{"compound": "stannite ZnAg₂SiS₄", "method": "r2SCAN", "modulus of rigidity (G) [GPa]": 22, "E-modulus [GPa]": 59}
{"compound": "Ti₉ScN₁₀", "space_group": "P-1", "method": "r2SCAN", "mean atomic volume [A^3/atom]": 9.6}
{"compound": "Al₂V₃O", "space_group": "P4₁32", "method": "r2SCAN", "remark": "the magnetic order is undecided", "maximum local moment m_max [μ_B]": 1.03, "volume magnetization μ0M [T]": 0.00, "magnitude of the spin polarisation P at the Fermi energy [%]": 0.00, "FM stabilisation energy against the most favourable competing order [meV per magnetic atom]": -38}
{"compound": "InSiS₃", "space_group": "R-3", "method": "the Bethe-Salpeter equation for an X-ray absorption spectrum (on r2SCAN's bands)", "σ_abs at the first S K-edge XAS peak (BSE) [Mb]": 0.26}
{"compound": "VIrO₅", "space_group": "Pnma", "method": "r2SCAN+U", "maximum local moment m_max [μ_B]": 0.37, "volume magnetization μ0M [T]": 0.00, "magnitude of the spin polarisation P at the Fermi energy [%]": 0.00, "FM stabilisation energy against the most favourable competing order [meV per magnetic atom]": -13}
{"compound": "L12 AlCu₃", "space_group": "Pm-3m", "method": "r2SCAN", "electrical resistivity of a square nanowire 8 nm wide at room temperature (r2SCAN, with any SOC correction) [micro-ohm cm]": 12.7, "electron Drude lifetime τD at room temperature from r2SCAN, with spin–orbit correction if any [fs]": 15.0, "ρph(77 K) from Ziman's formula (r2SCAN, with any SOC correction) [micro-ohm cm]": 0.61, "unscreened free-carrier plasma energy (r2SCAN meta-GGA, any SOC correction included) [eV]": 9.05, "temperature coefficient of the phonon-limited resistivity at room temperature (r2SCAN, with any spin-orbit correction) [% per K]": 0.366, "ρ_max/ρ_min over directions (r2SCAN, SOC-corrected where applicable)": 1.00}
{"compound": "Co₂Fe₅", "space_group": "R-3m", "method": "r2SCAN, at 300 K with vibrations", "equilibrium volume at room temperature (r2SCAN + phonons) [A^3/atom]": 11.62}
{"compound": "In₂AgSbTe₂", "space_group": "I-4m2", "method": "r2SCAN", "calculated density [g cm⁻³]": 5.73, "decomposition energy (negative if stable) [meV per atom]": 9, "cohesion energy [eV/atom]": 2.78}
{"compound": "Bi₂Ba₅O₂", "space_group": "Ima2", "system": "(101) surface", "method": "r2SCAN+rVV10", "surface energy per unit area [J m⁻²]": 0.61}
{"compound": "InMg₂PN₄", "space_group": "Pmn2₁", "system": "element: N, site: N1", "method": "the Bethe-Salpeter equation for an X-ray absorption spectrum (on r2SCAN's bands)", "remark": "at one of N's 3 sites", "σ_abs at the first N K-edge XAS peak (BSE) [Mb]": 1.15}
{"compound": "V₂NbC", "space_group": "C2/m", "method": "r2SCAN", "modulus of rigidity (G) [GPa]": 88, "E-modulus [GPa]": 231}
{"compound": "NaLi₃N₄H₈", "space_group": "I-4", "method": "DD-RSH-CAM", "computed smallest vertical gap relative to the band gap Eg, both from DD-RSH-CAM [eV]": 0.16}